{"compound": "indium monotelluride-II", "system": "In-site Ru, 1 in 16", "method": "r2SCAN", "energy of substitution [eV]": 0.9}
{"compound": "Pd3Ni3In14", "space_group": "R3m", "system": "Ni-site Co, 1 in 6", "method": "HSE06", "energy of substitution [eV]": 1.4}
{"compound": "L12 FePd3", "system": "Fe-site W, 1 in 8", "method": "BEEF-vdW", "energy of substitution [eV]": 0.4}
{"compound": "Hf6VAs2", "space_group": "P31m", "system": "Ta substituting for Hf (12-fold site), 1 in 18", "method": "r2SCAN+SOC", "remark": "doubtful: it includes the strain energy of another functional's geometry", "energy of substitution [eV]": 0.1}
{"compound": "Mg2Mo3O8", "space_group": "P63mc", "system": "In substituting for Mo, 1 in 6", "method": "SOGGA11", "remark": "doubtful: it includes the strain energy of another functional's geometry", "energy of substitution [eV]": 3.1}
{"compound": "Ni6Sb", "space_group": "P4/mmm", "system": "Ni-site Co (site 2 of 3), 1 in 24", "method": "optB86b-vdW", "remark": "doubtful: it includes the strain energy of another functional's geometry", "energy of substitution [eV]": 0.0}
{"compound": "Hf4S2Se5Te", "space_group": "Pm", "system": "Se-site Bi (site 4 of 5), 1 in 20", "method": "rVV10", "energy of substitution [eV]": 2.7}
{"compound": "Ta2CrC3", "space_group": "P-3m1", "system": "Cr-site Hf, 1 in 8", "method": "HSE06", "energy of substitution [eV]": -2.3}
{"compound": "RuB2", "space_group": "Pmmn", "system": "P substituting for B, 1 in 16", "method": "r2SCAN", "energy of substitution [eV]": 1.5}
{"compound": "Sc3Cu2Zn3", "space_group": "P-62m", "system": "Zn-site Ga, 1 in 9", "method": "vdW-DF-C09", "remark": "doubtful: it includes the strain energy of another functional's geometry", "energy of substitution [eV]": -0.7}
{"compound": "HfPdSi", "space_group": "Pnma", "system": "As substituting for Si, 1 in 8", "method": "HSE06", "remark": "doubtful: it includes the strain energy of another functional's geometry", "energy of substitution [eV]": 0.0}
{"compound": "Ga2AlP2As", "space_group": "P3m1", "system": "P-site Sn (site 3 of 4), 1 in 12", "method": "HSE06", "remark": "doubtful: it includes the strain energy of another functional's geometry", "energy of substitution [eV]": 2.5}
{"compound": "InAl3B4As8", "space_group": "Cm", "system": "As-site Sb (site 6 of 8), 1 in 24", "method": "HSE06", "energy of substitution [eV]": 0.2}
{"compound": "In3AlAs2Sb2", "space_group": "Pmm2", "system": "As-site Si (next to 4 In), 1 in 8", "method": "PET-MAD-S 1.6+D3(BJ) (machine-learned potential)", "energy of substitution [eV]": 1.4}
{"compound": "Sc3AgIn2", "space_group": "P-3m1", "system": "Zn substituting for Ag, 1 in 6", "method": "r2SCAN", "energy of substitution [eV]": -0.1}
{"compound": "Ba7Al13", "space_group": "P-3m1", "system": "Ba-site K (site 2 of 4), 1 in 14", "method": "PBEsol", "energy of substitution [eV]": 1.3}
{"compound": "CuCNS", "space_group": "P63mc", "system": "Cu-site Ni, 1 in 8", "method": "r2SCAN+rVV10", "energy of substitution [eV]": 0.5}
{"compound": "Nb2GaC MAX phase", "space_group": "P63/mmc", "system": "Cl substituting for C, 1 in 8", "method": "HSE06", "energy of substitution [eV]": 4.4}
{"compound": "1T-SiTe2", "space_group": "P-3m1", "system": "Pd substituting for Si, 1 in 9", "method": "r2SCAN+rVV10", "energy of substitution [eV]": -1.5}
{"compound": "tetradymite-type Bi2Te2Se", "space_group": "R-3m", "system": "Sc substituting for Bi, 1 in 14", "method": "MACE-MPA-0 (machine-learned potential)", "remark": "doubtful: it includes the strain energy of another functional's geometry", "energy of substitution [eV]": -2.5}
{"compound": "HfNbCoSi2", "space_group": "C2/m", "system": "Si-site Ge (next to 3 Co, 4 Hf, 1 Nb and 1 Si), 1 in 12", "method": "r2SCAN", "energy of substitution [eV]": 0.8}
{"compound": "Ti2Ge", "space_group": "I4/mmm", "system": "Ge-site Sn, 1 in 10", "method": "r2SCAN", "energy of substitution [eV]": 1.1}
{"compound": "cubic triniobium tin", "system": "Sn-site Si, 1 in 8", "method": "PBEsol", "energy of substitution [eV]": -0.8}
{"compound": "Au5Cu3", "space_group": "Cmmm", "system": "Au-site Cd (site 1 of 3), 1 in 20", "method": "optB88-vdW", "remark": "doubtful: it includes the strain energy of another functional's geometry", "energy of substitution [eV]": -0.3}